Simulation summary

At the DFT-PBE level, NbHfN₂ (P4/mmm, #123) (on the lattice of HfVN2) shows a density of states within about 0.2 eV of the Fermi level of 0.412 states/eV per atom and a mean Fermi velocity of 8.648 10⁵ m/s.
At the MS2 level, L10 ZnPt (P4/mmm, #123) shows a density of states within about 0.2 eV of the Fermi level of 0.227 states/eV per atom and a mean Fermi velocity of 11.09 10⁵ m/s.